Calculated properties

| crystal | symmetry | functional | result |
|---|---|---|---|
| Y$_{8}$Si$_{3}$AsTe$_{4}$ | #166 | r2SCAN+rVV10 | unscreened Drude plasma energy 2.72 eV; lowest unscreened intraband plasma energy over electric-field directions 2.48 eV; lowest plasmon energy 0.70 eV; spectral width of the transmission window above the plasmon 0.01 eV; solar absorptance of an opaque sample 63 %; visible light transmission (VLT) through a 10 nm film 41 % |
| Cs$_{2}$Na(CO$_{3}$)$_{2}$ | #166 | r2SCAN meta-GGA | unscreened Drude plasma energy 0.49 eV; lowest unscreened intraband plasma energy over electric-field directions 0.18 eV; lowest plasmon energy 0.37 eV; interband threshold energy E$_{ib}$ 1.29 eV; spectral width of the transmission window above the plasmon 0.92 eV; solar absorptance of an opaque sample 92 % |
| La$_{3}$Ir$_{2}$ | #148 | r2SCAN meta-GGA | unscreened Drude plasma energy 2.09 eV; lowest plasmon energy 11.54 eV; solar absorptance of an opaque sample 43 %; visible light transmission (VLT) through a 10 nm film 20 %; width of the photon-energy range with hyperbolic dispersion 0.00 eV; mean imaginary part of the interband dielectric function from 800 to 2500 nm 39 |
| Y$_{3}$MgAg$_{3}$In$_{2}$ | #38 | r2SCAN meta-GGA | unscreened Drude plasma energy 3.71 eV; lowest unscreened intraband plasma energy over electric-field directions 2.76 eV; lowest plasmon energy 11.83 eV; plasmonic quality factor −ε$_{1}$/ε$_{2}$ at 633 nm 0.27; solar absorptance of an opaque sample 41 %; visible light transmission (VLT) through a 10 nm film 28 % |
| CaIrAuGa2 | P4/nmm | r2SCAN meta-GGA | unscreened Drude plasma energy 4.98 eV; lowest unscreened intraband plasma energy over electric-field directions 3.92 eV; lowest plasmon energy 12.67 eV; plasmonic quality factor −ε$_{1}$/ε$_{2}$ at 633 nm 0.55; solar absorptance of an opaque sample 31 %; visible light transmission (VLT) through a 10 nm film 27 % |
| Y$_{2}$HfCo | #62 | r2SCAN meta-GGA | unscreened Drude plasma energy 2.12 eV; lowest unscreened intraband plasma energy over electric-field directions 1.82 eV; lowest plasmon energy 13.68 eV; plasmonic quality factor −ε$_{1}$/ε$_{2}$ at 633 nm 0.01; solar absorptance of an opaque sample 44 %; visible light transmission (VLT) through a 10 nm film 24 % |
| CaYRu4 | F-43m | r2SCAN meta-GGA | unscreened Drude plasma energy 5.17 eV; lowest plasmon energy 10.11 eV; plasmonic quality factor −ε$_{1}$/ε$_{2}$ at 633 nm 0.73; solar absorptance of an opaque sample 29 %; visible light transmission (VLT) through a 10 nm film 16 %; mean imaginary part of the interband dielectric function from 800 to 2500 nm 54 |
| La3Pt5Si | Imma | r2SCAN meta-GGA | unscreened Drude plasma energy 2.60 eV; lowest unscreened intraband plasma energy over electric-field directions 2.26 eV; lowest plasmon energy 12.35 eV; solar absorptance of an opaque sample 45 %; visible light transmission (VLT) through a 10 nm film 24 %; width of the photon-energy range with hyperbolic dispersion 0.00 eV |
| delta-WN | P-6m2 | r2SCAN meta-GGA | unscreened Drude plasma energy 8.49 eV; lowest unscreened intraband plasma energy over electric-field directions 8.37 eV; lowest plasmon energy 15.24 eV; plasmonic quality factor −ε$_{1}$/ε$_{2}$ at 633 nm 2.8; solar absorptance of an opaque sample 25 %; visible light transmission (VLT) through a 10 nm film 53 % |
| CaSc$_{2}$GaO | #123 | r2SCAN meta-GGA | unscreened Drude plasma energy 2.84 eV; lowest unscreened intraband plasma energy over electric-field directions 2.29 eV; lowest plasmon energy 0.63 eV; spectral width of the transmission window above the plasmon 0.01 eV; solar absorptance of an opaque sample 50 %; visible light transmission (VLT) through a 10 nm film 25 % |
| Co$_{3}$Pt | #139 | r2SCAN meta-GGA | unscreened Drude plasma energy 6.48 eV; lowest unscreened intraband plasma energy over electric-field directions 6.40 eV; plasmonic quality factor −ε$_{1}$/ε$_{2}$ at 633 nm 0.39; solar absorptance of an opaque sample 30 %; visible light transmission (VLT) through a 10 nm film 19 %; width of the photon-energy range with hyperbolic dispersion 0.00 eV |
| TbCd | #221 | r2SCAN meta-GGA | unscreened Drude plasma energy 4.06 eV; lowest plasmon energy 12.35 eV; solar absorptance of an opaque sample 48 %; visible light transmission (VLT) through a 10 nm film 29 %; mean imaginary part of the interband dielectric function from 800 to 2500 nm 17 |
| SrCu$_{2}$Zn$_{2}$ | #15 | r2SCAN meta-GGA | unscreened Drude plasma energy 4.53 eV; lowest unscreened intraband plasma energy over electric-field directions 4.16 eV; lowest plasmon energy 10.80 eV; plasmonic quality factor −ε$_{1}$/ε$_{2}$ at 633 nm 1.2; solar absorptance of an opaque sample 27 %; visible light transmission (VLT) through a 10 nm film 36 % |
| Sr2Pd6AuSb | C2/m | r2SCAN meta-GGA | unscreened Drude plasma energy 3.20 eV; lowest unscreened intraband plasma energy over electric-field directions 2.72 eV; lowest plasmon energy 8.84 eV; plasmonic quality factor −ε$_{1}$/ε$_{2}$ at 633 nm 0.11; solar absorptance of an opaque sample 44 %; visible light transmission (VLT) through a 10 nm film 26 % |
| Mg$_{3}$Au$_{13}$ | #99 | r2SCAN meta-GGA | unscreened Drude plasma energy 6.27 eV; lowest unscreened intraband plasma energy over electric-field directions 5.27 eV; plasmonic quality factor −ε$_{1}$/ε$_{2}$ at 633 nm 2.6; solar absorptance of an opaque sample 21 %; visible light transmission (VLT) through a 10 nm film 46 %; width of the photon-energy range with hyperbolic dispersion 0.00 eV |
| Y$_{8}$CP$_{3}$Se$_{3}$ | #166 | r2SCAN meta-GGA | unscreened Drude plasma energy 3.13 eV; lowest unscreened intraband plasma energy over electric-field directions 2.56 eV; lowest plasmon energy 16.26 eV; solar absorptance of an opaque sample 63 %; visible light transmission (VLT) through a 10 nm film 64 %; width of the photon-energy range with hyperbolic dispersion 0.00 eV |
| Ti$_{4}$Bi$_{2}$P | #140 | r2SCAN meta-GGA | unscreened Drude plasma energy 2.31 eV; lowest unscreened intraband plasma energy over electric-field directions 1.96 eV; lowest plasmon energy 17.95 eV; solar absorptance of an opaque sample 47 %; visible light transmission (VLT) through a 10 nm film 26 %; width of the photon-energy range with hyperbolic dispersion 0.00 eV |
| CaScPt$_{2}$ | #123 | r2SCAN meta-GGA | unscreened Drude plasma energy 6.28 eV; lowest plasmon energy 11.07 eV; plasmonic quality factor −ε$_{1}$/ε$_{2}$ at 633 nm 1.1; solar absorptance of an opaque sample 33 %; visible light transmission (VLT) through a 10 nm film 44 %; width of the photon-energy range with hyperbolic dispersion 0.00 eV |
| La$_{2}$Pd$_{3}$AuP$_{4}$ | #115 | r2SCAN meta-GGA | unscreened Drude plasma energy 3.46 eV; lowest unscreened intraband plasma energy over electric-field directions 2.54 eV; lowest plasmon energy 15.84 eV; solar absorptance of an opaque sample 48 %; visible light transmission (VLT) through a 10 nm film 30 %; width of the photon-energy range with hyperbolic dispersion 0.00 eV |
| ScMgPd$_{4}$Ga$_{2}$ | #166 | r2SCAN meta-GGA | unscreened Drude plasma energy 5.40 eV; lowest unscreened intraband plasma energy over electric-field directions 4.74 eV; lowest plasmon energy 13.11 eV; plasmonic quality factor −ε$_{1}$/ε$_{2}$ at 633 nm 0.05; solar absorptance of an opaque sample 37 %; visible light transmission (VLT) through a 10 nm film 36 % |
| Nb3Al3C | Fd-3m | r2SCAN meta-GGA | unscreened Drude plasma energy 2.68 eV; lowest plasmon energy 19.00 eV; solar absorptance of an opaque sample 44 %; visible light transmission (VLT) through a 10 nm film 21 %; mean imaginary part of the interband dielectric function from 800 to 2500 nm 38 |
| Sc$_{3}$Hf$_{2}$ZrN$_{6}$ | #12 | r2SCAN meta-GGA | unscreened Drude plasma energy 6.43 eV; lowest unscreened intraband plasma energy over electric-field directions 6.33 eV; lowest plasmon energy 2.47 eV; spectral width of the transmission window above the plasmon 0.43 eV; plasmonic quality factor −ε$_{1}$/ε$_{2}$ at 633 nm 5.4; solar absorptance of an opaque sample 27 % |
| HfTi$_{5}$N$_{4}$ | #12 | r2SCAN meta-GGA | unscreened Drude plasma energy 3.24 eV; lowest unscreened intraband plasma energy over electric-field directions 2.58 eV; lowest plasmon energy 16.12 eV; plasmonic quality factor −ε$_{1}$/ε$_{2}$ at 633 nm 0.14; solar absorptance of an opaque sample 43 %; visible light transmission (VLT) through a 10 nm film 26 % |
| LaLuNi$_{2}$Si$_{4}$ | #38 | r2SCAN meta-GGA | unscreened Drude plasma energy 4.47 eV; lowest unscreened intraband plasma energy over electric-field directions 3.50 eV; lowest plasmon energy 16.00 eV; solar absorptance of an opaque sample 46 %; visible light transmission (VLT) through a 10 nm film 28 %; width of the photon-energy range with hyperbolic dispersion 0.00 eV |
| Ba$_{2}$Pd$_{2}$In | #15 | r2SCAN meta-GGA | unscreened Drude plasma energy 2.08 eV; lowest unscreened intraband plasma energy over electric-field directions 1.44 eV; plasmonic quality factor −ε$_{1}$/ε$_{2}$ at 633 nm 0.35; solar absorptance of an opaque sample 45 %; visible light transmission (VLT) through a 10 nm film 39 %; mean imaginary part of the interband dielectric function from 800 to 2500 nm 35 |
| Mg$_{14}$NiGa | #38 | r2SCAN meta-GGA | unscreened Drude plasma energy 4.95 eV; lowest unscreened intraband plasma energy over electric-field directions 4.86 eV; lowest plasmon energy 11.47 eV; plasmonic quality factor −ε$_{1}$/ε$_{2}$ at 633 nm 1.7; solar absorptance of an opaque sample 17 %; visible light transmission (VLT) through a 10 nm film 18 % |
| La$_{2}$Mg | #139 | r2SCAN meta-GGA | unscreened Drude plasma energy 3.49 eV; lowest plasmon energy 10.33 eV; plasmonic quality factor −ε$_{1}$/ε$_{2}$ at 633 nm 0.36; solar absorptance of an opaque sample 36 %; visible light transmission (VLT) through a 10 nm film 23 %; width of the photon-energy range with hyperbolic dispersion 0.00 eV |
| LaNiIn$_{4}$ | #63 | r2SCAN meta-GGA | unscreened Drude plasma energy 4.10 eV; lowest unscreened intraband plasma energy over electric-field directions 3.21 eV; lowest plasmon energy 12.08 eV; plasmonic quality factor −ε$_{1}$/ε$_{2}$ at 633 nm 0.30; solar absorptance of an opaque sample 36 %; visible light transmission (VLT) through a 10 nm film 21 % |
| Sc6BiP2Te3 | C2/m | r2SCAN meta-GGA | unscreened Drude plasma energy 2.26 eV; lowest unscreened intraband plasma energy over electric-field directions 1.67 eV; lowest plasmon energy 16.68 eV; solar absorptance of an opaque sample 60 %; visible light transmission (VLT) through a 10 nm film 41 %; width of the photon-energy range with hyperbolic dispersion 0.22 eV |
| ThPtSi | #109 | r2SCAN meta-GGA | unscreened Drude plasma energy 3.05 eV; lowest unscreened intraband plasma energy over electric-field directions 2.18 eV; lowest plasmon energy 14.96 eV; solar absorptance of an opaque sample 51 %; visible light transmission (VLT) through a 10 nm film 31 %; width of the photon-energy range with hyperbolic dispersion 0.00 eV |
| YbNiIn$_{4}$ | #63 | r2SCAN meta-GGA | unscreened Drude plasma energy 4.44 eV; lowest unscreened intraband plasma energy over electric-field directions 3.49 eV; lowest plasmon energy 12.02 eV; plasmonic quality factor −ε$_{1}$/ε$_{2}$ at 633 nm 0.34; solar absorptance of an opaque sample 33 %; visible light transmission (VLT) through a 10 nm film 18 % |
| Sc$_{6}$AsTe$_{3}$Se$_{2}$ | #12 | r2SCAN meta-GGA | unscreened Drude plasma energy 2.81 eV; lowest unscreened intraband plasma energy over electric-field directions 1.89 eV; lowest plasmon energy 17.30 eV; solar absorptance of an opaque sample 57 %; visible light transmission (VLT) through a 10 nm film 59 %; width of the photon-energy range with hyperbolic dispersion 0.54 eV |